Computed values

crystal	space group	system	theory	remark	maximum zone-center phonon frequency (no LO-TO splitting) [cm⁻¹]
rock salt titanium nitride	-	+1.5% uniaxial strain along [110]	DFT-PBEsol	without LO-TO splitting	538
Ba3Mg2Ta3Sb10	Amm2	-	PET-MAD-S 1.6 (machine-learned potential)	without LO-TO splitting	258
LiPtSi	#216	+3% biaxial strain in the (001) plane	MACE-MPA-0 (machine-learned potential)	without LO-TO splitting	450
AlInPAs	#160	+2% biaxial strain in the (0001) plane, other dimensions held	DFT-PBEsol	without LO-TO splitting	349